Computed values

Q: What does r²SCAN+rVV10 give for Al diffusion along the coherent interface of Cu(111) with two sheets of h-BN (1:1 surface unit cells, twist angle 0°, in-plane strain in BN of 0.7% and 0.7%) (remark: the same calculation in r2SCAN missed its lab check; an idealized interface)?
A: The E$_{m}$(Al_Cu–V_Cu) along [$\bar{1}$01] is 0.75 eV, the E$_{m}$(Al_Cu–V_Cu) along [1$\bar{2}$1] is 0.75 eV, the diffusion barrier of the Al interstitial or interstitialcy along [$\bar{1}$01] is 1.15 eV and the diffusion barrier of the Al interstitial or interstitialcy along [1$\bar{2}$1] is 1.15 eV.